Simulation summary

crystal	space group	case	functional	remark	result
amorphous InGaZnO4 quenched at 270 K/ps	-	O atom (neighbours Ga at 1.84 Å (which has 4 O), Zn at 2.00 Å (4 O), In at 2.11 Å (5 O)), pristine, quenched model 1, 1 eV broadening, energies calibrated against the measured ZnO peak	r2SCAN with half a core hole	not checked against measurements; a learned potential made the glass	cross section at the 1st of 3 maxima in the O K-edge NEXAFS spectrum 1.03 Mb; oxygen K-edge photoabsorption cross section at peak 2 of 3 1.08 Mb; O K-edge XANES peak cross-section (peak 3 of 3) 0.60 Mb
palladium monosilicide (PdSi)	Pnma	silicon vacancy	PBEsol + transition-state theory with r2SCAN vibrations	the same calculation in r2SCAN missed its lab check on diffusion in compounds	lg D of the migrating defect in the [100] direction (a axis), D in cm² s⁻¹, 300 °C -12.2
gaseous FeH2(CO)2⁻	-	doublet, anion of: dicarbonyldihydridoiron	B2GP-PLYP-D3(BJ)//ωB97X-D3(BJ)	-	E_elec(S = 3/2) − E_elec(S = 1/2) 0.75 eV
hydroxylated (101) face of α-cristobalite (SiO2) bearing 4.9 Q³ silanols per nm²	-	etch step (*O)TiF3 + HF(g) → *OH + TiF4(g) (HF breaking the last Ti-O back bond; once the site has reacted with 2 HF; Ti in place of the reacting Si atom; the site also has a dative bond to *OH), simulation cell of 1.63 nm²	transition-state theory on HSE06-D3(BJ)//r2SCAN+rVV10	r2SCAN+rVV10 missed its lab check on barriers; a higher saddle may lie on the way; the products lie above the transition state	log10 of the forward rate per vacant site (s⁻¹) from the gas at a reactant partial pressure of 1 Torr and 25 °C -6.7; log10 of the forward rate per vacant site (s⁻¹) from the gas at a reactant partial pressure of 1 Torr and 250 °C -3.0; log10 of the forward rate per vacant site (s⁻¹) from the gas at a reactant partial pressure of 1 Torr and 600 °C -1.1; log10 of the rate constant in s⁻¹ for passage from the adsorbed state through the TS at 25 °C -4.6; log10 of the rate constant in s⁻¹ for passage from the adsorbed state through the TS at 250 °C 2.4; log10 of the rate constant in s⁻¹ for passage from the adsorbed state through the TS at 600 °C 6.2
Si(100)-(2×1), with one H on each dimer atom	-	etch step (*Si)2(*SiH)SiF + HF(g) → (*Si)2SiF2 + *SiH2 (HF breaking the Si-Si dimer bond; doped with As; As in place of a subsurface Si, two bonds from the site), 1.18 nm² cell	HSE06-D3(BJ)//r2SCAN+rVV10	a state is metallic, and so sensitive to the k-mesh; its electronic state is in doubt; its k-points omit Γ, so the gap may be too wide	calculated electronic gap of the starting thin slab model, counting surface states 0.00 eV; calculated thin-slab band gap including surface states at the transition state 0.00 eV
monoclinic hafnia	-	complex of the oxygen vacancy and nitrogen at the oxygen position, ground-state structure at each charge state q	r2SCAN meta-GGA	not checked against measurements	V_rel (q = 0) 0.5 Å3
diffusion of Cu through the fcc Au lattice	-	-	r2SCAN meta-GGA	this method missed its lab check	relative stability of substitutional Cu (energy above the lowest-energy Cu state there) 0.00 eV; relative stability of the Cu_Au–V_Au pair (energy above the most stable Cu state there) 0.42 eV
non-crystalline Ga-Zn oxide of metal composition Ga:Zn = 1:1	-	O atom (bonded to 4 Zn at 1.93 to 2.01 Å), non-defective cell, melt-quench realization 2	r2SCAN with semicore states	such values missed their lab check; a learned potential made the glass	NQCC C_Q for ¹⁷O 1.71 MHz
B at the Σ19 (116)[1-10] symmetric tilt grain boundary in bcc Mo	-	interstitial, 1.63 solute atoms per nm²	r2SCAN meta-GGA	-	nearest-neighbor B-Mo distance (shortest) 2.28 angstrom; Bader charge of the B solute -1.09 e; GB expansion along the plane normal, referenced to the clean GB 0.04 angstrom
Pt(CO)(NH3)⁺ + CO + 2e⁻ channel in electron ionization of gas-phase Pt(CO)2(NH3)	-	-	B2GP-PLYP-D3(BJ)//ωB97X-D3(BJ)	not checked against measurements	thermochemical onset at 0 K 8.73 eV
the reaction Ru(Me-amd)(CO)2* → Ru(CO)2* + Me-amd* on Ru(10-11)	-	Me-amd: N,N'-dimethylacetamidinate	harmonic transition-state theory on r2SCAN+rVV10//rev-vdW-DF2	the same calculation in rev-vdW-DF2 missed its lab check on barriers	200 °C forward rate constant, log10(k/s⁻¹) 7.6; 300 °C forward rate constant, log10(k/s⁻¹) 8.6; 400 °C forward rate constant, log10(k/s⁻¹) 9.2; log10 kb (s⁻¹ per site, unit coverages) at 300 °C 3.2
gas-phase reaction S(OMe)2 → SH(OMe) + HCHO	-	-	PBE0-D3(BJ)	not checked against measurements	enthalpy of reaction at 298 K 49.2 kJ/mol; entropy change of the reaction at 298 K and 1 bar 163 J/(mol K)
gas-phase reaction [InH2(OiPr)]2 → 2 InH2(OiPr)	-	-	PBE0-D3(BJ)	not checked against measurements	heat of dissociation at 298 K 205.0 kJ/mol; entropy change of the reaction at 298 K and 1 bar 212 J/(mol K)
bare Pt(111) slab	-	one impact of a neutral 6.8 eV Xe atom, angle to normal: 45°, impact parameters: 1.84 Å and 1.91 Å (two top-layer Pt atoms), slab temperature: 0 K	r2SCAN molecular dynamics	one trajectory, not a mean	depth of the lowest point of the Xe trajectory below the topmost target atom (negative above it) -1.83 angstrom; minimum over time of the distance from the projectile to the nearest Pt atom 2.29 angstrom; energy of the most energetic Pt recoil in the target 0.72 eV
single Co adatom on a pseudomorphic Co overlayer one atomic layer thick on Cu(111)	-	-	transition-state theory on RPBE with PBEsol's prefactor	not checked against measurements; the added element's arrangement is assumed	site-to-site jump frequency per path along the easiest direction at 25 °C 7.1e+10 s⁻¹
H2O2 + Sc(OH)2(OSc(OH)2(H2O))(H2O) = Sc(OH)2(OOH)(H2O) + Sc(OH)3(H2O) (aqueous, left to right)	-	undissociated solutes at 1 mol L⁻¹ in pure water, no explicit solvent molecules	ωB97M-V/C-PCM//B3LYP-D4	checked against only a few measurements	free energy of reaction ΔGr (T = 25 °C) 26.6 kJ/mol